Simulation summary

Within HSE06+SOC, valence-band holes in wolframite-type InNbO4 is found to have a max. power factor/τ (T = 300 K) of 21 ×10¹⁰ W/(m K² s), a max. power factor/τ (T = 600 K) of 37 ×10¹⁰ W/(m K² s) and a max. power factor/τ (T = 900 K) of 42 ×10¹⁰ W/(m K² s).

Cs2CuCl4 (Pnma, #62) was studied in r2SCAN+rVV10 and HSE06, where its electronic part of the relative permittivity (εel) equals 2.80, its ε_ionic equals 3.38, its refractive index n equals 1.67, its optical anisotropy Δn equals 0.051, its reflectance in the transparent region below the gap equals 0.063 and its high-frequency polarizability α∞ equals 19.8 Å³ per formula unit. Experimentally, it has a refractive index of 1.678 (at 589 nm, greatest principal value).

Within r²SCAN, InHf3F15 (R-3c, #167) (for T = 300 K) is found to have a median mean free path of heat-carrying phonons of 8.4 nm, a median vg of heat-carrying phonons of 2.5 km s⁻¹ and a median lifetime of the phonons responsible for heat conduction of 3.1 ps.

Within r²SCAN, Co2FeGa (P4/mmm, #123) is found to have a minimum cobalt–iron bond distance d_min of 2.46 Å and a minimum cobalt–gallium bond distance d_min of 2.46 Å.

Within r2SCAN+rVV10, Ba2Ag2HfSe5 (C2/m, #12) is found to have a specific heat capacity at constant volume cV (T = 298 K) of 0.228 kJ/(kg K).

Within r²SCAN, Ba3(PSe4)(PO4) (P-1, #2) is found to have a one-dimensional r.m.s. amplitude of vibration of barium atoms at 298 K of 0.134 Å, a one-dimensional r.m.s. amplitude of vibration of phosphorus atoms at 298 K of 0.110 Å, a one-dimensional r.m.s. amplitude of vibration of oxygen atoms at 298 K of 0.128 Å and a one-dimensional r.m.s. amplitude of vibration of selenium atoms at 298 K of 0.150 Å.

Within r2SCAN and r2SCAN+rVV10, MgTe (P42/mnm, #136) is found to have a frequency of the highest polar LO mode of 308 cm⁻¹. Measurements on MgTe (phase not stated) find a zone-centre LO phonon of 292 cm⁻¹ (300 K, Raman spectroscopy).

Within r2SCAN+U, CrTiWO6 (P42nm, #102) (for T = 600 K) is found to have an a-axis lattice thermal conductivity of 4.5 W m-1 K-1, a phonon thermal conductivity along b of 4.5 W m-1 K-1 and a LTC along the c-axis of 4.6 W m-1 K-1.